rMS-RPBEl run on BaSrInGaAl2 (Imm2, No. 44) (remark: doubtful: it includes the strain energy of another functional's geometry) finished: alloy formation enthalpy from the P4mm parent compounds BaSrGa2Al2 and BaSrIn2Al2 = 6.731 meV/atom